crystal	space group	method	remark	result
YSn	Cmcm	optB88-vdW+SOC	-	DOS within ~0.2 eV of E_F 0.581 states/eV per atom
Cs2Rb2AuI2Cl	P2/m	r2SCAN+D4	doubtful	hole effective mass (harmonic mean over directions) 1.499 m0